First-principles data

Q: What does r2SCAN+rVV10 give for the (331) face of InAs (indium monoarsenide)?
A: The surface energy σ is 0.9 J m⁻².
Measurements on InAs (F-43m) find a surface energy of 0.43 J/m² (single crystal, (110) face, indentation).

Task: estimate the r2SCAN result for the (111) face of cubic TiCo2As [No. 225].
Answer: surface energy σ 1.2 J m⁻²

Q: What does PBEsol give for the (201) face of orthorhombic LaCo4Ru [No. 65]?
A: The surface energy σ is 2.0 J m⁻².

Task: estimate the r2SCAN result for the (110) surface of Zr2TaW2C3 [I4/mmm].
Answer: surface energy σ 2.2 J m⁻²

Task: estimate the r2SCAN result for the (21-30) surface of Sc3Pt2In3 [P-62m].
Answer: surface energy σ 1.4 J m⁻²

Q: What does PBEsol give for the (100) surface of Pd2CoIn [I4/mmm]?
A: The surface energy σ is 1.4 J m⁻².

Q: What does r2SCAN give for the (112) face of tetragonal Sc3HfH8 [No. 139]?
A: The surface energy σ is 1.1 J m⁻².

Q: What does r2SCAN+rVV10 give for the (0001) surface of K2NaAs [P63/mmc]?
A: The surface energy σ is 0.2 J m⁻².